Simulation summary

With Boltzmann equation in PET-MAD, on a structure that the potential relaxed and DFT didn't, we obtain for MgHgTe₂ (#160) (temperature: 300) a share of the lattice thermal conductivity that is tunnelling between modes at 300 K by the Boltzmann equation in a learned potential of 3.00 %, a share of the heat-carrying phonons' scattering that is by four-phonon collisions at 300 K by the Boltzmann equation in a learned potential of 34.0 %, a free path beyond which half of the heat is carried at 300 K by the Boltzmann equation in a learned potential of 40.2 nm, a lattice thermal conductivity along a at 300 K by the Boltzmann equation in a learned potential of 2.35 W/(m K), a lattice thermal conductivity along b at 300 K by the Boltzmann equation in a learned potential of 2.35 W/(m K) and a lattice thermal conductivity along c at 300 K by the Boltzmann equation in a learned potential of 1.97 W/(m K).